Simulation summary

- cubic LiScPdGe (space group P-43m): PBEsol formation energy from the elements -0.5 eV atom⁻¹
- monoclinic AgRhSi2 (space group P2_1/m): HSE06 (remark: doubtful) formation energy from the elements -0.3 eV atom⁻¹
- LiCuIn2Se2S2 (space group C2): HSE06 formation energy from the elements -0.8 eV atom⁻¹
- monoclinic TiZr2Se3Te2S (space group Cm): HSE06+D3(BJ) (remark: doubtful: it includes the strain energy of another functional's geometry) formation energy from the elements -1.3 eV atom⁻¹
- trigonal Hf2Ta2S5Se3 (space group P3m1): r2SCAN-L (remark: doubtful: it includes the strain energy of another functional's geometry) formation energy from the elements -1.3 eV atom⁻¹
- CaLiSeF (space group P4/nmm): WC formation energy from the elements -2.4 eV atom⁻¹
- trigonal SrTlO6I (space group P312): MS2 (remark: doubtful: it includes the strain energy of another functional's geometry) formation energy from the elements -1.1 eV atom⁻¹
- K5LiSbAs (space group R3m): r2SCAN formation energy from the elements -0.5 eV atom⁻¹
- monoclinic TiVPd4 (space group C2/m): r2SCAN formation energy from the elements -0.5 eV atom⁻¹
- trigonal PdAuCu3In (space group P3m1): PBEsol formation energy from the elements -0.1 eV atom⁻¹
- tetragonal RuAg7 (space group I4/mmm): LDA (remark: doubtful: it includes the strain energy of another functional's geometry) formation energy from the elements 0.3 eV atom⁻¹
- LaPtAlGe (space group Cmcm): PBEsol formation energy from the elements -1.0 eV atom⁻¹
- PbSnMgSe3 (space group P21/m): SevenNet-0 (machine-learned potential) formation energy from the elements -0.7 eV atom⁻¹
- ScTiTaO6 (space group P-31c): PBEsol formation energy from the elements -3.2 eV atom⁻¹
- orthorhombic KMn2Br7 (space group Cmmm): TM (remark: not the ground state; doubtful: it includes the strain energy of another functional's geometry) formation energy from the elements -1.0 eV atom⁻¹
- monoclinic Mn5Si2 (space group C2/m): PET-OMat-S (machine-learned potential) formation energy from the elements -0.3 eV atom⁻¹